DFT results

| Crystal | Space group | Theory | Elastic stiffness constant C11 [GPa] | Elastic stiffness constant C12 [GPa] | Elastic stiffness constant C13 [GPa] | Elastic stiffness constant C33 [GPa] | Elastic stiffness constant C44 [GPa] |
|---|---|---|---|---|---|---|---|
| Ti3Nb2 | I4/mmm, #139 | PET-MAD-S 1.6 (machine-learned potential) | 102.7 | 133.4 | 88.81 | 153.1 | 13.22 |